Computed values

WSi<sub>2</sub>C<sub>3</sub> [I-4m2], (100) slab, 6.2 Å film / r2SCAN / surface formation energy: 1.88 J/m2
Pd8Al [I4/mmm], (001) surface, 3.9 Å film / PBEsol / surface formation energy: 1.94 J/m2
Pb4STe3 [C2/m], (100) surface, 21.8 Å film / PET-OMat-S (machine-learned potential) / surface formation energy: 0.35 J/m2
Au5Cu6Zn [Immm], (001) surface, 17.7 Å film / PBEsol / surface formation energy: 1.37 J/m2
CoAuS<sub>2</sub> [R-3m], (10-10) slab, 4.8 Å film / PBEsol+SOC / surface formation energy: 0.93 J/m2
CoCu3Al6 [P3m1], (11-20) surface, 6.1 Å film / HISS (remark: doubtful: it includes the strain energy of another functional's geometry) / surface formation energy: 1.52 J/m2
NiPd<sub>3</sub>Co<sub>2</sub> [P3m1], (11-20) slab, 7.9 Å film / PET-OMat-S (machine-learned potential) / surface formation energy: 1.69 J/m2
Rh<sub>2</sub>Mg [P6<sub>3</sub>/mmc], (10-10) slab, 13.2 Å film / PET-OMAD-S (machine-learned potential) / surface formation energy: 1.62 J/m2
Pb<sub>3</sub>Mg<sub>2</sub>S<sub>4</sub>Se [R-3m], (11-20) slab, 8.0 Å film / HSE06 (remark: doubtful: the cells may differ in a second way, such as a distortion that only some of them made, so their differences needn't come from the stated change) / surface formation energy: 0.25 J/m2
Bi<sub>2</sub>SrLi<sub>4</sub> [R-3m], (11-20) slab, 7.2 Å film / PET-MAD-S 1.6 (machine-learned potential) / surface formation energy: 0.68 J/m2
Au<sub>2</sub>BaSiSe<sub>4</sub> [I222], (001) slab, 4.1 Å film / PBEsol / surface formation energy: 0.31 J/m2
Sc2HfZn6 [P6/mmm], (10-10) surface, 19.3 Å film / optB88-vdW (remark: doubtful: it includes the strain energy of another functional's geometry) / surface formation energy: 1.57 J/m2
Ni<sub>5</sub>Ir<sub>4</sub> [I4/mmm], (110) slab, 11.0 Å film / LDA (remark: doubtful: it includes the strain energy of another functional's geometry) / surface formation energy: 3.42 J/m2
MoV<sub>8</sub> [I4/mmm], (101) slab, 8.5 Å film / N12 (remark: doubtful: it includes the strain energy of another functional's geometry) / surface formation energy: 2.89 J/m2
Sr<sub>3</sub>AsBi [Pmmn], (100) slab, 4.8 Å film / r2SCAN / surface formation energy: 0.64 J/m2
Fe<sub>4</sub>HfGe<sub>6</sub> [I-42m], (001) slab, 8.6 Å film / HISS (remark: doubtful: it includes the strain energy of another functional's geometry) / surface formation energy: 1.90 J/m2
Zr<sub>3</sub>Sn<sub>2</sub>Se<sub>8</sub> [C2/m], (110) slab, 6.7 Å film / HISS (remark: doubtful: it includes the strain energy of another functional's geometry) / surface formation energy: 0.37 J/m2
GaSc<sub>3</sub> [P6<sub>3</sub>/mmc], (0001) slab, 9.8 Å film / PET-OMat-S (machine-learned potential) / surface formation energy: 1.15 J/m2
Sn<sub>2</sub>Ga<sub>3</sub>FeSc<sub>3</sub> [P-62m], (10-10) slab, 12.0 Å film / r2SCAN / surface formation energy: 1.03 J/m2
CuPt<sub>3</sub>Mn [Cmcm], (001) slab, 5.8 Å film / HSE06 (remark: not the ground state; doubtful: it includes the strain energy of another functional's geometry) / surface formation energy: 1.89 J/m2
CaMgPd [Pnma], (100) surface, 14.5 Å film / PBEsol / surface formation energy: 1.10 J/m2
PdZrGe [Pnma], (001) slab, 15.4 Å film / r2SCAN / surface formation energy: 2.24 J/m2
W<sub>2</sub>Sc<sub>2</sub>C<sub>3</sub> [C2/m], (001) slab, 10.3 Å film / vdW-DF3-opt1 (remark: doubtful: it includes the strain energy of another functional's geometry) / surface formation energy: 2.45 J/m2
NiIr<sub>8</sub> [I4/mmm], (110) slab, 11.4 Å film / LDA (VWN) (remark: doubtful: it includes the strain energy of another functional's geometry) / surface formation energy: 3.43 J/m2
SnCuScSe<sub>2</sub>Te [Cmcm], (110) slab, 11.3 Å film / PBEsol / surface formation energy: 0.46 J/m2
Ni<sub>2</sub>CeP<sub>2</sub> [I4/mmm], (100) slab, 5.8 Å film / PBEsol / surface formation energy: 1.76 J/m2
BaCo2Ga5 [Immm], (010) surface, 6.9 Å film / PET-OMat-S (machine-learned potential) / surface formation energy: 0.80 J/m2
Rh<sub>5</sub>Hf<sub>4</sub>Sc [P4/mmm], (101) slab, 6.3 Å film / PET-MAD-S 1.6 (machine-learned potential) / surface formation energy: 2.31 J/m2
Zn<sub>3</sub>NiZr<sub>2</sub> [P6<sub>3</sub>/mmc], (10-10) slab, 4.4 Å film / PBEsol / surface formation energy: 1.72 J/m2
CuPtNb [P-6m2], (11-20) slab, 4.3 Å film / r2SCAN+SOC (remark: doubtful: it includes the strain energy of another functional's geometry) / surface formation energy: 2.17 J/m2
Pt<sub>3</sub>CoFe<sub>2</sub> [P2/m], (001) slab, 13.0 Å film / PBEsol / surface formation energy: 2.10 J/m2
Ni<sub>3</sub>Ti<sub>5</sub> [P4/mmm], (110) slab, 6.3 Å film / r2SCAN / surface formation energy: 2.02 J/m2